Computed values

With PBEsol, we obtain for NbRu4C3N2 (R-3m, rhombohedral) (on the lattice of Ti4NbC3N2) an average DOS within approximately ±0.2 eV of the Fermi level of 0.688 states/eV per atom.